Task: estimate the GGA-PBEsol result for lanthanum lutetium oxide (space group No. 11).
Answer: mean distance d_avg of the 7 nearest atoms from the Lu site 2.332 angstrom